- Cu3Ge (Pm-3m): GGA-PBEsol density of states within about 0.4 eV of the Fermi energy 0.330 states/eV per atom
- BaCuAlSi₂(100) surface (I-4m2, no. 119), 8.7 Å thick film: HSE06 density of states within about 0.2 eV of the Fermi energy 0.259 states/eV per atom
- ScCoP(010) surface (Pnma, no. 62), 9.3 Å thick film: GGA-PBEsol density of states within about 0.2 eV of the Fermi energy 0.758 states/eV per atom
- Cr3Si-type Mo₃Pt, gold at the platinum position, 1 of 8 replaced: HSE06 substitution energy E_sub 1.27 eV
- ordered Mg₀.₁Cd₀.₁Zn₀.₈O (Cmmm, no. 65): GGA-PBEsol (remark: doubtful: it relaxed to a cell whose proportions differ from the given one's by over 8%) V/N 10.1 Å³/atom
- CeTeCl(001) surface (P4/nmm, no. 129), 8.1 Å thick film: HISS magnetization M 0.33 μB per atom
- HfNiP (P6₃/mmc, no. 194): GGA-PBEsol density of states within about 0.2 eV of the Fermi energy 0.531 states/eV per atom
- NiCu₂Sn₄ (C2/m, no. 12): PET-OMat-S (machine-learned potential) V/N 19.9 Å³/atom
- V₂Se (P4/nmm, no. 129), 2D sheet, 1-layer slab: r2SCAN+D3(BJ) workfunction 4.06 eV
- V2CrCo (P4/mmm), (110) surface, 8.1 Å film: N12 magnetization M 0.08 μB per atom
- InAl₂Sb₃(010) surface (Imm2, no. 44), 20.0 Å thick film: GGA-PBEsol electron affinity χ 4.20 eV
- RuCl₂Br (Cc, no. 9): MVS density of states within about 0.4 eV of the Fermi energy 0.691 states/eV per atom